formula, symmetry, functional, magnetic moment [μB/atom]
FeCo3Pt4, "Pmma, no. 51", DFT-r2SCAN, 1.37